the aqueous oxidation of the Ge-H bond of GeH(SiH3)2-H (a cluster model of SiGe) by peracetic acid with HF, 3 further explicit waters, etchant at 1 mol/L, its parts already together, one-step oxidation by ωB97M-V/SMD//B3LYP-D4 (remark: this method missed its lab check) → ΔG of the reactant complex vs. separated reactants (25 °C) 26.5 kJ/mol, ΔG_PC relative to isolated reactants (T = 25 °C) -335.9 kJ/mol
H loss from SiH₃Cl* to give SiH₂Cl* and H* on the Si-terminated (111) facet of NiSi₂ already carrying 9.5 Cl adatoms per nm², slab cell with a surface area of 1.15 nm² by r2SCAN+rVV10//rev-vdW-DF2 (remark: the same calculation in rev-vdW-DF2 missed its lab check on clean surfaces' barriers; the surface itself rearranges; the layer rearranges into a higher form than its reference, and a lower one may exist) → activation energy from the adsorbed reactant 1.92 eV, reverse reaction barrier with respect to separately adsorbed products 1.27 eV, transition-state energy relative to the gas-phase reactant 1.67 eV
SiHCl2 adsorbed on Co/Si-terminated CoSi(100) precovered with 1.9 (EtCp) per nm², 1.56 nm² cell by r2SCAN+rVV10//rev-vdW-DF2 (remark: the same calculation in rev-vdW-DF2 missed its lab check on clean surfaces; the slab's lower magnetic state isn't used; the clean surface's cell may differ in width) → ΔΔE_ads vs. clean surface (positive = weaker binding) 0.23 eV
a shorted capacitor of wurtzite Al0.67Sc0.33N (0001) between Mo(110) electrodes, 8 cation planes thick, ordered alloy with zigzag chains of the rarer cation, bcc Mo strained to fit the film, abrupt single-domain model, with Al in place of the metal of the electrode's first plane at its top interface, polarized away from the top interface, at the interface that the polarization points away from by r2SCAN+rVV10 (remark: not checked against measurements; an electrode reconstructed) → area-normalised count of contacts from film nitrogen to electrode aluminum 10.9 per nm², shortest N(film)–Al(electrode) distance 1.91 Å, average N(film)–Al(electrode) bond length 1.95 Å, area-normalised count of contacts from film scandium to electrode aluminum 12.1 per nm², shortest Sc(film)–Al(electrode) distance 2.71 Å, average Sc(film)–Al(electrode) bond length 3.17 Å
reaction Ru(Me-amd)2* → Ru(CH3NC(CH3)NCH2)(Me-amd)* + H* on Al/Ru-terminated RuAl(110), Me-amd: N,N'-dimethylacetamidinate by harmonic transition-state theory on RPBE//rev-vdW-DF2 → log10(k_1/s⁻¹), forward step, T = 200 °C 6.8, log10(k_1/s⁻¹), forward step, T = 300 °C 7.8, log10(k_1/s⁻¹), forward step, T = 400 °C 8.6, log₁₀(k_−1/s⁻¹), reverse step, per site with θ = 1 for each reacting adsorbate, T = 300 °C 5.1
monoclinic gallia, P substituting for O, 3-coordinate O site, mean O–Ga bond length 1.91 Å, spin-only moments 0 μB (charge +3) and 1 μB (charge +2), charge +3 in a higher-lying local minimum by r2SCAN (remark: it has rearranged away from the named sites; one charge is never the lowest (negative U)) → ΔQ in the one-dimensional configuration coordinate diagram (+3/+2) 5.36 amu^½ Å, largest atom displacement on changing charge state, +3/+2 0.58 Å
zinc-blende InP [F-43m], Si on In's site next to interstitial H, charge +1, spin 1/2, about C3v symmetry, nucleus: P with 1 Si at 2.27 Å and 3 In at 2.60 to 2.64 Å, 4.43 Å from the atom with the most spin, mean of 3 alike by HSE06 (remark: this charge is never the stable one; the isotropic part lacks core polarization) → isotropic hfcc a(³¹P) 28.5 MHz, ³¹P anisotropic hyperfine coupling constant b (A∥ = a + 2b) 10.8 MHz
wet-etch step in which aqueous OH⁻ breaks the Si-Ge bond of the SiGe cluster model SiH₂(GeH₃)-GeH₃, associative attack at 1 molar etchant, with 6 more water molecules included explicitly by PBE0-D3(BJ)/SMD//B3LYP-D4 (remark: this method missed its lab check; ωB97M-V's barriers for Ge and SiGe are far above those from measured etch rates) → activation free energy at 25 °C (largest rise from the reactants or any earlier minimum) 57.2 kJ/mol, log10 k (Eyring, per bond, k in s⁻¹, 25 °C, 1 M etchant) 2.8
hexagonal lanthanum(III) oxide, Sn substituting for La, net magnetization 0 μB (q = +1), 1 μB (q = 0), metastable geometry for q = +1 by HISS (remark: one charge is never the lowest (negative U); such values missed their lab check) → photoluminescence linewidth at 0 K for recombination of a conduction-band electron with the defect in charge state +1 0.54 eV
α-cristobalite SiO₂(101) at a hydroxyl coverage of 4.9 nm⁻² (one OH per silanol Si), reaction O-AlMe2* + Me2NNH2 → O-AlMe(NHNMe2)* + CH4 (co-reactant's ligand exchange; following O-H* + AlMe3 → O-AlMe2* + CH4; the grafted Al is bonded to one O and one OH of the surface), A_cell = 1.63 nm² by rev-vdW-DF2//r2SCAN+rVV10 (remark: not checked against measurements; includes a rearrangement of the surface) → E_ads before reaction (negative = bound) -1.14 eV
gas-phase dissociation SbMe2(NHtBu) → SbMe(NHtBu) + CH3 by B2GP-PLYP-D3(BJ)//ωB97X-D3(BJ) (remark: not checked against measurements) → bond cleavage energy at 0 K 2.37 eV
gaseous Ti(OMe)4(SMe2), name: (dimethyl sulfide)tetramethoxotitanium by G0W0@ωB97X-D3(BJ)//ωB97X-D3(BJ) (remark: not checked against measurements) → negative of the energy of occupied level 19 relative to vacuum, counted from the highest, degenerate levels grouped 22.9 eV, negative of the energy of occupied level 20 relative to vacuum, counted from the highest, degenerate levels grouped 25.1 eV, negative of the energy of occupied level 21 relative to vacuum, counted from the highest, degenerate levels grouped 29.6 eV
hafnium(IV) silicate [I4₁/amd, no. 141], Si monovacancy adjacent to Ti substituting for Hf, charge -1, spin 1/2, about C2v symmetry, nucleus: Hf with 8 O at 2.12 to 2.18 Å, 2.14 Å from the atom with the most spin by r2SCAN on HSE06 geometries (remark: the isotropic part lacks core polarization) → isotropic hyperfine coupling constant of ¹⁷⁷Hf -9.61 MHz, ¹⁷⁷Hf anisotropic hyperfine parameter b (A∥ = a + 2b) 0.47 MHz
Ru(0001), with a quarter layer of O in hcp hollows (2×2), Cl atom (bonded to Si, and to Ru of the surface) of intact adsorbed SiMeCl3, coverage 0.99 per nm² by PBEsol ΔSCF on r2SCAN+rVV10 geometries (remark: not checked against measurements; at best metastable, as a reacted form is lower) → core-level Cl 2p3/2 binding-energy shift (relative to Cl bonded to Si in gaseous SiMeCl3, after adding the adsorbate-free surface's work function) -1.04 eV
TiAlN2 [I41/amd], C trapped at a vacancy of Al, C next to 1 N, host N displaced off the lattice sites, including the vacancy's formation, C taken from CH4 with release of H2, removed Al referred to the pure element by RPBE on rescaled r2SCAN geometries (remark: not checked against measurements; a site further from the vacancy may bind it more) → solution energy without ZPE correction 6.65 eV, ΔE_sol (with r2SCAN ZPE correction) 6.14 eV
m-hafnium dioxide, Sc substituting for Hf adjacent to Mg substituting for Hf, most stable configuration of each charge state by DD-r2SCAN (remark: its two charges lie on unlike sites or axes; not checked against measurements) → (0/-1) CTL above the VBM 1.38 eV, pressure coefficient of the energy separation from the VBM up to the (0/-1) level -4 meV/GPa, pressure coefficient of E_C − ε(0/-1) 12 meV/GPa